DFT results

crystal	system	method	remark	result
bare Ru(0001)	reaction [C2H5S]* + Ru(EtCp)2 → EtCp* + [C2H5S]Ru(EtCp) (Ru(EtCp)2 = bis(ethylcyclopentadienyl)ruthenium) at a full inhibitor layer of ethanethiol (bound by EtSH → C2H5S* + ½ H2; 6.3 per nm²), 1.57 nm² cell, gas at 10 Pa	transition-state theory on rev-vdW-DF2//r²SCAN+rVV10	not checked against measurements; a structure isn't fully relaxed; an inhibitor lifts off the surface, over an unknown barrier; from a constrained structure, not a true saddle; the final products' energy is unknown; with estimated vibrations	common logarithm of the net per-site reaction rate in s⁻¹ at 150 °C, competition from other reactions ignored -63.0; common logarithm of the net per-site reaction rate in s⁻¹ at 250 °C, competition from other reactions ignored -51.3; common logarithm of the net per-site reaction rate in s⁻¹ at 350 °C, competition from other reactions ignored -43.3
[Au(NH$_{3}$)$_{2}$(H$_{2}$O)$_{2}$]³⁺ + NH$_{3}$ ⇌ [Au(NH$_{3}$)$_{3}$(H$_{2}$O)]³⁺ + H$_{2}$O in water	-	ωB97M-V/SMD//B3LYP-D4 with 12 explicit outer waters plus a DLPNO-CCSD(T) correction found without them	the same calculation in ωB97M-V/SMD missed its lab check; the method's mean absolute error on like measurements is 2.3 log units; a structure keeps a stray imaginary mode	common logarithm of the equilibrium binding constant at 25 °C 14.0
[Sn(HPO$_{4}$)(OH)$_{4}$(H$_{2}$O)]²⁻(aq)	octahedral, singlet, ligand bound by 1 phosphoryl O, protonated at phosphoryl O; ligand, in any protonation state: phosphate	ωB97M-V/SMD//B3LYP-D4 with 12 explicit outer waters	-	summed IAO partial charge of the outer waters -0.55 e
near-interface Si dangling bond with three O back-bonds at SiO$_{2}$/Si-strained Si$_{0.5}$Ge$_{0.5}$(001)	3.6 Å into the amorphous SiO2 from interface 2, total charge 0, reaction: Si• + HF → Si-F + H	r2SCAN	one path at one site in one model; the released atom ends up bonded, not free; more than one step, with one saddle converged; only H's modes are counted; not checked against measurements	change in forward barrier height due to zero-point energy, for hydrogen -0.182 eV; zero-point energy of the transition state minus that of the reactant state, with deuterium -0.129 eV; ΔE$_{ZPE}$,rev (H) -0.119 eV; ΔZPE of the reverse barrier with deuterium -0.084 eV; ΔE$_{ZPE}$ (reaction, H) -0.063 eV; zero-point energy correction to the reaction energy, with deuterium -0.045 eV